Calculated properties

When Sn4GeTe5 (I4/mmm) (-1.5% strain applied along the [001] axis) is calculated with r²SCAN, the lattice parameter a is 4.459 Å, the lattice parameter c is 31.01 Å, the crystal density is 6.386 g cm⁻³, the mean distance to the closest neighbouring atom is 3.062 Å, the d_min(Te–first shell) is 2.986 Å and the maximum first-shell bond length around tellurium is 3.185 Å.